{"formula": "MgSe2O5", "sg": "C2/c", "case": "-1.2% uniaxial strain along [001]", "xc": "DFT (PBEsol)", "energy relative to the unstrained cell [meV/atom]": 0.386, "uniaxial stress, positive in tension [GPa]": -0.537}
{"formula": "FeCoNi2", "sg": "F-43m", "xc": "DFT (PBEsol)", "net magnetic moment [μB/atom]": 1.41}
{"formula": "NbTaK₂O₆", "sg": "#225", "xc": "DFT (r2SCAN)", "formation energy [eV/atom]": -2.85}
{"formula": "Ni₂Ti₂GeSi₃", "sg": "#6", "case": "ε_[100] = +1%, uniaxial", "xc": "MACE-MPA-0 (machine-learned potential)", "volume [Å³/atom]": 13.9}
{"formula": "AlN", "case": "ε_biax = +0.5% in the (0001) plane", "experiment": "unstrained AlN (hexagonal, P63mc): static permittivity 8.5", "xc": "DFT (PBEsol)", "static dielectric constant": 8.7}
{"formula": "ZrSiO₄", "sg": "#65", "case": "lattice parameters set to TiSiO₄ values", "xc": "DFT (PBE)", "mean distance to the nearest neighbour [Å]": 1.795, "mean distance from the Zr site to its 6 nearest neighbours [Å]": 2.016}
{"formula": "Li2Mg4CoAu", "sg": "R-3m", "case": "-2.4% uniaxial strain along [0001]", "xc": "MACE-MPA-0 (machine-learned potential)", "energy relative to the unstrained cell [meV/atom]": 3.002, "uniaxial stress, positive in tension [GPa]": -2.438}
{"formula": "SiSn", "sg": "#225", "xc": "DFT (PBEsol)", "density of states within about 0.2 eV of the Fermi level [states/eV per atom]": 0.518, "mean Fermi velocity [10⁵ m/s]": 12.91, "energy relative to the P3m1 structure [meV/atom]": 111.1}